Crystal  Case  Functional  Remark  Result
indium zinc oxide (amorphous, 1 In per 3 Zn)  O atom (neighbours Zn at 1.94 Å (which has 5 O), In at 2.08 Å (5 O), In at 2.16 Å (6 O)), no defects, quench #2, broadening = 1 eV, energy calibrated to expt. ZnO peak  LAK with a full core hole on r²SCAN geometries  such values missed their lab check; a learned potential made the glass  O K-edge XANES onset energy at σ = 0.25 Mb 531.44 eV; centre of gravity of the oxygen K-edge X-ray absorption spectrum over 528–548 eV 538.11 eV; O K-edge XAS peak position (1st of 3 peaks) 533.2 eV; O K-edge NEXAFS peak energy (2nd peak out of 3) 535.3 eV; O K-edge XANES peak position (peak 3 of 3) 545.8 eV
clean NiSi(010) slab (Miller indices referred to the Pnma cell with b shortest)  Mo atom (in Cl4Mo; bonded to 4 Cl, and to Si of the surface) of reacted MoCl5 (split into Cl4Mo (on Ni and Si) and Cl (on Si)), areal coverage of 0.89 per square nanometer  r²SCAN+rVV10  the thin slab distorts; the surface is metastable, as it has a lower form; other products may be lower  length of the shortest molybdenum–chlorine bond 2.40 Å; maximum bond distance r_max(Mo–Cl) 2.54 Å; r(Mo_ads–Si_surf) 2.38 Å; height h above the top non-H atom of the adsorbate-free slab 2.2 Å
Si(111) with hydrogen termination  reaction SnCl4(g) + H* → SnCl3* + HCl(g) (exchange with a surface group; the two bonds swap partners) at a surface Si atom, 1.15 nm² supercell  HSE06-D3(BJ)//r²SCAN+rVV10 with a ωB97M-V cluster correction  not checked against measurements; other bonds change too  E_act (adsorbed reactants → TS) 2.01 eV; saddle-point energy relative to the reactant asymptote 1.57 eV; ΔE‡_rev (adsorbed products → TS) 2.18 eV; effective barrier with desorption included (largest climb from any state to a later one along the reaction path) 2.01 eV
bare Ru(0001) surface  reaction [C5H14NSi]* + Ru(dmpd)2 → dmpd* + [C5H14NSi]Ru(dmpd)* (Ru(dmpd)2 = bis(2,4-dimethylpentadienyl)ruthenium) at a full inhibitor layer of (dimethylamino)trimethylsilane (bound by SiMe3(NMe2) → SiC5H14N* + ½ H2; 1.9 per nm²), 1.57 nm² supercell  r²SCAN+rVV10  not checked against measurements; from a constrained structure, not a true saddle  ΔE‡ relative to the separated reactants 3.23 eV; surface reaction barrier starting from the adsorbed state 3.56 eV
amorphous In-Ga-Zn oxide (In:Ga:Zn = 5:1:3)  defect-free, quenched sample 3  r²SCAN ΔSCF  such values missed their lab check; a learned potential made the glass  shift in mean XPS binding energy difference (O 1s − In 3d), referenced to crystalline In2O3 -0.01 eV; change in the average O 1s − Ga 2p binding energy difference relative to crystalline β-Ga2O3 -0.25 eV; shift in mean XPS binding energy difference (O 1s − Zn 2p), referenced to crystalline ZnO -0.39 eV
gas-phase reaction CH3NC(CH3)NCH2 → CH3NCCH2 + CH2NH  -  r²SCAN+rVV10//PBE0-D3(BJ)  not checked against measurements  ΔHr(T = 298 K) 130.4 kJ mol⁻¹
the reaction Hf(NH2)Br* → Hf(HBr)(NH)* on Hf/N-terminated HfN(100)  -  harmonic transition-state theory on RPBE//rev-vdW-DF2  the program warned about an electronic state; a pose with a barely broken bond is lower; probably too high; only an estimate, as no saddle converged  log10(k_−1/s⁻¹), reverse step, T = 300 °C 13.1
a-InGaZnO4  H atom (neighbours Zn at 1.60 Å (which has 3 O), In at 1.90 Å (5 O); nearest O at 2.59 and 2.61 Å) at an O vacancy holding two H (charge 0; as two H on metals; the missing O was bonded to 3 In and 1 Zn; nearest metals Zn at 1.9 Å, In at 2.2 Å, In at 2.2 Å, In at 2.3 Å and Zn at 3.0 Å)  HSE06 on r²SCAN geometries  such values missed their lab check, which had only other elements; a learned potential made the glass  ²H NMR quadrupolar coupling parameter C_Q 0.075 MHz; quadrupole asymmetry parameter η 0.31